Computed values

Q: What does transition-state theory on optB88-vdW//r2SCAN+rVV10 give for tris(acetylacetonato)iridium adsorbed on a full inhibitor layer of (dimethylamino)trimethylsilane (bound by SiMe3(NMe2) + H* → SiC3H9* + C2H7N; 2.8 per nm²), less one molecule per cell, on amorphous SiO2 with 4.1 OH per nm² (1.45 nm² cell, gas at 10 Pa) (remark: not checked against measurements; one patch of a glass that a learned potential made; the slab has a lower form; with estimated vibrations)?
A: The log10 of the fractional coverage of physisorbed or chemisorbed intact molecules in equilibrium with the gas at 250 °C, not counting reactions is -5.0.

Q: What does LAK on r2SCAN geometries give for a Ga atom (bonded to 4 O; 3.87 Å from the defect) at interstitial H (charge +1; as a hydroxyl; nearest metals Ga at 2.3 Å, Ga at 2.7 Å, Zn at 2.7 Å, In at 2.8 Å and Zn at 3.0 Å) in amorphous InGaZnO₄ cooled from the melt at 270 K/ps (remark: such values missed their lab check; a learned potential made the glass)?
A: The quadrupole interaction constant C_Q of the ⁷¹Ga nucleus is -13.6 MHz.

Q: What does r2SCAN on r2SCAN+rVV10 geometries give for a free-standing (111) film of 5 cation layers cut from polar orthorhombic (Pca21) HfO2 (polar axis c, with 6 H2O taken up on each face per 45 Å² cell) (remark: not checked against measurements; some molecules are loosely bound and turn easily; sensitive to the arrangement of H)?
A: The ΔE_vac (P+ surface minus P− surface) is -3.05 eV.

Q: What does rev-vdW-DF2 + harmonic transition-state theory give for inward hopping of N at the Ru (0001) facet (nitrogen at 1.7 atoms per nm², moving from its lowest energy minimum at depths up to 2.15 Å to its lowest at depths of 2.15 to 4.3 Å)?
A: The decimal logarithm of the rate constant k in reciprocal seconds at 200 °C is -13.2, the decimal logarithm of the rate constant k in reciprocal seconds at 300 °C is -8.7 and the decimal logarithm of the rate constant k in reciprocal seconds at 400 °C is -5.4.